Computed values

compound  space group  case  method  remark  substitutional energy [eV]
Co3Si  P63/mmc  Al substituting for Si, 1 in 6  GGA-PBEsol  doubtful: the cells may be in different spin or electronic states, so their differences needn't come from the stated change  1.09